Calculated properties

adsorbed GeH4 on a fluorinated monoclinic ZrO2 (-111) surface carrying 18.0 F atoms per nm², coverage 0.75 × 10¹⁴ cm⁻², molecular state
functional: r2SCAN+rVV10
remark: the surface is metastable, as it has a lower form
closest bonding distance of adsorbate H to surface Zr: 2.44 Å
largest Δd(Ge-H) on adsorption: 0.024 Å

wurtzite GaN doped with 16.7% La on the cation sites, (0001) film under +3% biaxial strain, one quasirandom Ga40La8N48 supercell, lowest of the unconstrained polarization-reversal paths found, 48 f.u. reversed
functional: DFT (r2SCAN)
remark: not checked against measurements
polarisation switching barrier: 54.6 meV per formula unit

amorphous InGaZnO_x (In/Ga/Zn molar ratio 1/4/1), Ga atom (bonded to 5 O; 2.55 Å from the defect) at an O vacancy holding two H (charge +2; as one H on metal and a hydroxyl; the missing O was bonded to 3 Ga; nearest metals Ga at 1.8 Å, Ga at 2.4 Å, Ga at 2.8 Å, Ga at 2.9 Å and Ga at 3.1 Å)
functional: LAK on r2SCAN geometries
remark: such values missed their lab check; a learned potential made the glass
⁷¹Ga quadrupole coupling constant (C_Q): -5.5 MHz

HF2⁻-induced splitting of Si(OH)3-OSi(OH)3 (SiO2 model cluster) at its Si–O bond under aqueous conditions, 1 further explicit water, etchant at 1 mol/L, associative path
functional: DLPNO-CCSD(T)/CBS//B3LYP-D4 plus ωB97M-V/SMD solvation
remark: this method missed its lab check; with so few waters the separated reactants lie too high, so the etchant seems too reactive
ΔG(separated reactants → reactant complex) at 25 °C: -6.9 kJ mol⁻¹
Gibbs free energy of the first transition state (Si-F bond formation) relative to the separated reactants at 25 °C: 28.4 kJ mol⁻¹
free energy of the adduct intermediate relative to the isolated reactants at 25 °C: 16.2 kJ mol⁻¹
Gibbs energy of the Si–O cleavage/H-transfer transition state TS2 at 25 °C relative to the reactants at infinite separation: 30.2 kJ mol⁻¹
free energy of the product complex with respect to the isolated reactants at 25 °C: -1.0 kJ mol⁻¹

adsorbate-free (111) surface of CoSi2 with Si/Co/Si as its top three atomic layers, N atom (bonded to 2 C and Ta, and to Si of the surface) of intact adsorbed Ta(NMe2)5, at a coverage of 0.91/nm²
functional: RPBE ΔSCF on r2SCAN+rVV10 geometries
remark: its lab check passed, but had no case like this; at best metastable, as a reacted form is lower
N 1s binding energy (referenced to the Fermi level, calibrated to one measured line): 398.99 eV

copper in Fm-3m, cubic, free-standing (111) slab, 0.62 nm thick,, 3-atomic-layer slab, ordered O adsorption on the top side at a coverage of 9 × 10¹⁴ atoms/cm², conduction along [1-21] at 300 K
functional: RPBE on rescaled r2SCAN geometries
remark: not checked against measurements; functionals differ widely on its moments
ballistic Landauer conductance per width: 6.90 G₀/nm
ballistic conductance normalised to cross-sectional area: 0.840 ×10¹⁵ S/m²
ballistic conductance per unit area relative to bulk: 0.783
conductivity ratio σ/σ_bulk assuming equal, constant relaxation times: 0.416
G↑/(G↑ + G↓) in the ballistic limit (↑ = majority spin): 51 %
ballistic conductance normalised by that of the bare film for the same transport direction: 0.751

gaseous IrCl(CO)3, 10 Pa in 100 Pa of N2
functional: unimolecular rate theory on ωB97M(2)//PBE0-D3(BJ)
remark: the same calculation in ωB97M-V missed its lab check on main-group rates
common logarithm of the upper bound to the total one-step unimolecular thermal decomposition rate in s⁻¹ at 100 °C: -3.4
common logarithm of the upper bound to the total one-step unimolecular thermal decomposition rate in s⁻¹ at 200 °C: 0.2
common logarithm of the upper bound to the total one-step unimolecular thermal decomposition rate in s⁻¹ at 300 °C: 2.3
common logarithm of the upper bound to the total one-step unimolecular thermal decomposition rate in s⁻¹ at 400 °C: 3.7
lower bound on the temperature at which the total one-step unimolecular decomposition rate reaches 0.01 s⁻¹: 130 °C

gas-phase reaction MoCl5 + Si(OCH3)(OSiH3)3 → Mo(OSi(OSiH3)3)Cl4 + CH3Cl, second reactant: a molecular model of a methoxy group; surface modeled: silica
functional: ωB97X-D3(BJ)
entropy of activation at 298 K and 1 bar (doublet pathway, from separated reactants): -232.0 J/(mol K)
ΔZPVE from the separated reactants to the doublet TS: -2.2 kJ mol⁻¹

gas-phase dissociative ionization e⁻ + GeMe3Br → GeMe3⁺ + Br + 2 e⁻
functional: r2SCAN-D4//ωB97X-D3(BJ)
remark: not checked against measurements
thermodynamic threshold (T = 0 K): 10.22 eV

Si(100)-(2×1) with one NH2 and one H on each dimer (NH2 all on the same side of the row) and adsorbed C2H4, coverage 0.85 × 10¹⁴ cm⁻², molecular state
functional: r2SCAN+rVV10
remark: at best metastable, as a reacted form is lower in r2SCAN+rVV10
surface deformation energy: 0.01 eV
E(adsorbate in adsorbed geometry) − E(relaxed free adsorbate): 0.00 eV
interaction energy of the deformed adsorbate and surface: -0.22 eV
nonlocal dispersion contribution to the adsorption energy: -0.13 eV
ZPE change on adsorption: 0.03 eV
highest-frequency harmonic mode of the adsorbate: 3217 cm⁻¹

palladium silicide in P-62m, hexagonal, Si vacancy
functional: DFT-PBEsol
remark: the same calculation in r2SCAN missed its lab check on diffusion in compounds; the crystal distorts easily, so it may depend on the cell
E_f,eff (300 °C, stoichiometric composition): 1.76 eV

bare Ru(0001), reaction [C5H7O2]* + Ru(tmm)(CO)3 → [C5H7O2]Ru(tmm)(CO)2* + CO (Ru(tmm)(CO)3 = tricarbonyl(trimethylenemethane)ruthenium) at a full inhibitor layer of acetylacetone (enol) (bound by Hacac → C5H7O2* + ½ H2; 2.5 per nm²), 1.57 nm² cell
functional: r2SCAN+rVV10
interatomic distance between the reacting ruthenium and oxygen atoms at the transition state: 2.86 Å
interatomic distance between the reacting ruthenium and carbon atoms at the transition state: 2.87 Å

4H-silicon carbide, N-N pair (N_C–N_i), 4H polytype, charge +1, spin 1/2, on the quasi-cubic site of C, about Cs symmetry, nucleus: Si with 1 N at 1.72 Å and 3 C at 1.84 to 1.90 Å, 2.51 Å from the atom with the most spin
functional: hybrid DFT (HSE06)
remark: the isotropic part lacks core polarization
A_iso(²⁹Si): -70.4 MHz
A_dip(²⁹Si) (A∥ = A_iso + 2A_dip): -4.54 MHz

α-Al2O3 in R-3c, Ba on Al's site
functional: hybrid DFT (HSE06)
remark: a lower state may be missing; not checked against measurements
ZPL (e⁻ capture at q = 0): 6.38 eV
reorganization energy for electron capture by the q = 0 defect: 1.10 eV
mean phonon energy of the q → q − 1 electron-capture transition with q = 0: 85 meV
lower-bound Huang-Rhys factor for capture of an electron by the defect with charge 0: 12.9
classical barrier for nonradiative electron capture in the 0 charge state: 6.33 eV
peak photon energy emitted if electron capture by the 0 charge state is radiative: 5.28 eV

InGaZnO4 in the amorphous state, In atom (neighbours O at 2.08, 2.18, 2.23, 2.28 and 2.33 Å; nearest metal Zn at 3.03 Å; 2.13 Å from the defect) with the most spin in its sphere at an O vacancy (charge +1; the missing O was bonded to 2 In and 2 Zn; nearest metals Zn at 1.9 Å, In at 2.1 Å, In at 2.4 Å, Ga at 3.0 Å and Zn at 3.4 Å)
functional: LAK on r2SCAN geometries
remark: not checked against measurements; a learned potential made the glass; it may ionize in a larger cell; the isotropic part lacks core polarization; this form is never the stable one in HSE06
isotropic hyperfine constant A_iso of ¹¹⁵In: 1799 MHz
smallest-magnitude principal value of the ¹¹⁵In hyperfine tensor: 1729 MHz
¹¹⁵In A-tensor principal value (middle by absolute value): 1731 MHz
A_max(¹¹⁵In) (hyperfine principal value of largest magnitude): 1937 MHz

CH3I adsorbed on Ni/Si-terminated NiSi(111)
functional: rev-vdW-DF2
remark: this method missed its lab check on binding energies
harmonic free energy of adsorption at 10 Pa and 200 °C: 0.48 eV
harmonic free energy of adsorption at 10 Pa and 300 °C: 0.70 eV
harmonic free energy of adsorption at 10 Pa and 400 °C: 0.91 eV